{"compound": "reactant complex of the gas-phase oxidative addition Rh(EtCp)(CO) + HCl → RhH(EtCp)Cl(CO)", "system": "calculated as a singlet", "method": "r²SCAN-D4//ωB97X-D3(BJ)", "remark": "not checked against measurements", "enthalpy at 298 K relative to the separated reactants [kJ/mol]": -68.2}
{"compound": "the product complex of the gas-phase reaction Si(CH3)2(N(CH3)2)2 + Si(NH2)(OSiH3)3 → Si(CH3)2(N(CH3)2)(NHSi(OSiH3)3) + HN(CH3)2", "system": "singlet; second reactant: a molecular model of an amino group on oxide; surface modeled: silicon oxynitride", "method": "PBE0-D3(BJ)//ωB97X-D3(BJ)", "remark": "not checked against measurements", "enthalpy at 298 K relative to the separated reactants [kJ/mol]": -63.8}
{"compound": "initial complex of WOCl4 with SiH(CH3)3 on the gas-phase ligand-exchange pathway to WH(O)Cl3 + SiCl(CH3)3", "system": "calculated as a singlet", "method": "r²SCAN-D4//ωB97X-D3(BJ)", "remark": "not checked against measurements", "enthalpy at 298 K relative to the separated reactants [kJ/mol]": -35.0}
{"compound": "reactant-side complex (gas-phase insertion, TaI5 + SiF2 → Ta(SiF2I)I4)", "system": "calculated as a singlet", "method": "PBE0-D3(BJ)//ωB97X-D3(BJ)", "remark": "not checked against measurements", "enthalpy at 298 K relative to the separated reactants [kJ/mol]": -39.3}
{"compound": "reactant complex of the gas-phase ligand exchange Al(CH3)2Cl + Al(CH3)2Cl → Al(CH3)Cl2 + Al(CH3)3", "system": "calculated as a singlet", "method": "PBE0-D3(BJ)//ωB97X-D3(BJ)", "remark": "not checked against measurements", "enthalpy at 298 K relative to the separated reactants [kJ/mol]": -132.4}
{"compound": "reactant complex of the gas-phase reaction Al(CH3CH(CH3)O)(CH3)2 + Si(O)(OSiH3)3 → Al(CH3CH(CH2)O)(CH3)2 + Si(OH)(OSiH3)3", "system": "doublet; second reactant: a molecular model of a non-bridging oxygen, which is an Si-O radical; surface modeled: silica", "method": "PW6B95-D3(BJ)//ωB97X-D3(BJ)", "remark": "not checked against measurements", "enthalpy at 298 K relative to the separated reactants [kJ/mol]": -286.2}
{"compound": "product complex (PC) for TaF5 + HI → TaF4I + HF (protolysis, gas phase)", "system": "calculated as a singlet", "method": "r²SCAN-D4//ωB97X-D3(BJ)", "remark": "not checked against measurements", "enthalpy at 298 K relative to the separated reactants [kJ/mol]": 15.3}
{"compound": "the reactant complex of the gas-phase ligand exchange MoO2F2 + Al(C2H5)3 → MoO2(C2H5)F + Al(C2H5)2F", "system": "singlet", "method": "ωB97M-V//ωB97X-D3(BJ)", "remark": "not checked against measurements", "enthalpy at 298 K relative to the separated reactants [kJ/mol]": -55.2}
{"compound": "pre-reactive complex in the gas-phase reaction of MoOF4 with B(OH)(OSiH3)2 to form MoO(OB(OSiH3)2)F3 and HF", "system": "singlet; second reactant: a molecular model of boron's hydroxyl; surface modeled: silica", "method": "PW6B95-D3(BJ)//ωB97X-D3(BJ)", "remark": "not checked against measurements", "enthalpy at 298 K relative to the separated reactants [kJ/mol]": -57.8}
{"compound": "product complex of the gas-phase reaction Hf(CH3)2Cp2 + SiH(OSiH3)3 → HfH(CH3)2Cp + Si(OSiH3)3(cyclo[CHCHCHCHCH])", "system": "singlet; second reactant: a molecular model of a hydride; surface modeled: silica", "method": "PW6B95-D3(BJ)//ωB97X-D3(BJ)", "remark": "not checked against measurements", "enthalpy at 298 K relative to the separated reactants [kJ/mol]": 106.8}
{"compound": "intermediate formed when H2 oxidatively adds to RuH2(PF3)3 in the gas phase to afford RuH4(PF3)3", "system": "S = 0, new bonds formed and old bonds not yet broken", "method": "r²SCAN-D4//ωB97X-D3(BJ)", "remark": "not checked against measurements", "enthalpy at 298 K relative to the separated reactants [kJ/mol]": -90.4}
{"compound": "In(C2H5)F2···Zn(C2H5)F product complex formed by gas-phase ligand exchange between InF3 and Zn(C2H5)2", "system": "calculated as a singlet", "method": "r²SCAN-D4//ωB97X-D3(BJ)", "remark": "not checked against measurements", "enthalpy at 298 K relative to the separated reactants [kJ/mol]": -253.3}